r2SCAN predicts that BaZr4S8 (R-3m) (anion: S) has a ΔE_hydrolysis (to H2S) of -1.26 eV per H₂O.
r2SCAN gives BaLaF5 (No. 15) a bulk modulus B0 of 65 GPa.
r2SCAN, for the best-conducting or the mean polarisation predicts that Ta4MoFe (P-3m1) has a lowest plasmon energy (best-conducting or mean polarization) of 22.32 eV.
r2SCAN+rVV10 predicts that ordered Mg0.8Cd0.2S (No. 160) has an E_f of -1.5 eV per atom.